[r2SCAN on HSE06 geometries] bixbyite In2O3 (Ia-3, No. 206), complex formed by substitutional molybdenum on the indium site and substitutional silicon on the indium site, charge +2, spin 1, on the In site with 6 O at a mean 2.19 Å and the In site with 6 O at a mean 2.19 Å, about C1 symmetry, nucleus: In with 6 O at 2.16 to 2.33 Å, 3.41 Å from the atom with the most spin: indium-115 quadrupole coupling constant eQV_zz/h = 169 MHz, N↑ − N↓ in the atom's Voronoi cell = 0.010 electrons